{"compound": "SnTiNb2S8", "space_group": "Cm", "system": "sheet, 1 layer", "method": "PET-OMat-S (machine-learned potential)", "remark": "doubtful: it includes the strain energy of another functional's geometry", "formation energy [eV per atom]": -0.89}
{"compound": "TiSe5", "space_group": "No. 63", "method": "r²SCAN+D3(BJ)", "formation energy [eV per atom]": -0.64}
{"compound": "SrBiO3", "space_group": "R-3", "method": "MACE-MPA-0 (machine-learned potential)", "formation energy [eV per atom]": -1.98}
{"compound": "Ta3Mo3C4", "space_group": "No. 99", "method": "r²SCAN+SOC", "remark": "doubtful: it includes the strain energy of another functional's geometry", "formation energy [eV per atom]": -0.37}
{"compound": "strontium zinc oxide", "space_group": "No. 152", "method": "MACE-MPA-0 (machine-learned potential)", "formation energy [eV per atom]": -2.20}
{"compound": "MgZn4S3Te2", "space_group": "R3m", "method": "DFT-r2SCAN", "formation energy [eV per atom]": -0.81}
{"compound": "MnAsSe2S2", "space_group": "No. 2", "method": "DFT (LDA)", "remark": "doubtful: it includes the strain energy of another functional's geometry", "formation energy [eV per atom]": -0.34}
{"compound": "LiTaRuSi", "space_group": "F-43m", "method": "r²SCAN-L", "remark": "doubtful: it includes the strain energy of another functional's geometry", "formation energy [eV per atom]": -0.46}
{"compound": "Zr4AuAs", "space_group": "No. 124", "method": "r²SCAN+SOC", "remark": "doubtful: it includes the strain energy of another functional's geometry", "formation energy [eV per atom]": -0.73}
{"compound": "Be2Mg4Te3Se2S", "space_group": "Cm", "method": "DFT-HSE06", "formation energy [eV per atom]": -0.98}
{"compound": "Sn2PbSi3C4Ge2", "space_group": "P1", "method": "DFT-PBEsol", "formation energy [eV per atom]": 0.62}
{"compound": "TaTiPtAl3", "space_group": "No. 186", "method": "PET-OMat-S (machine-learned potential)", "formation energy [eV per atom]": -0.62}
{"compound": "Co2ZnAl3", "space_group": "P4/mmm", "method": "DFT-PBEsol", "formation energy [eV per atom]": -0.38}
{"compound": "La3ScO6", "space_group": "No. 148", "method": "DFT-HSE06", "formation energy [eV per atom]": -3.64}
{"compound": "Hf4NbMoC6", "space_group": "No. 38", "method": "r²SCAN+SOC", "remark": "doubtful: it includes the strain energy of another functional's geometry", "formation energy [eV per atom]": -0.67}
{"compound": "NaH3Si2O6", "space_group": "No. 43", "method": "MACE-MPA-0 (machine-learned potential)", "formation energy [eV per atom]": -2.21}
{"compound": "Nb2WS4Se2", "space_group": "Cm", "system": "sheet, 1 layer", "method": "BEEF-vdW", "formation energy [eV per atom]": -0.85}
{"compound": "Y2SnN", "space_group": "R-3m", "method": "DFT-r2SCAN", "formation energy [eV per atom]": -1.34}
{"compound": "Sc2SnN", "space_group": "No. 166", "method": "SevenNet-l3i5 (machine-learned potential)", "formation energy [eV per atom]": -1.36}
{"compound": "Cu2CdGeS3Te", "space_group": "No. 8", "method": "r²SCAN+SOC", "remark": "doubtful: it includes the strain energy of another functional's geometry", "formation energy [eV per atom]": -0.42}
{"compound": "Co2GaGe2", "space_group": "No. 164", "method": "DFT-HSE06", "remark": "doubtful: it includes the strain energy of another functional's geometry", "formation energy [eV per atom]": 0.02}
{"compound": "SrMg6La5", "space_group": "No. 71", "method": "DFT-r2SCAN", "formation energy [eV per atom]": -0.10}
{"compound": "Pd2CuAl", "space_group": "I4/mmm", "method": "vdW-DF2", "remark": "doubtful: it includes the strain energy of another functional's geometry", "formation energy [eV per atom]": -0.48}
{"compound": "Mg5Zn4Al4", "space_group": "No. 87", "method": "PET-OMAD-S (machine-learned potential)", "formation energy [eV per atom]": -0.04}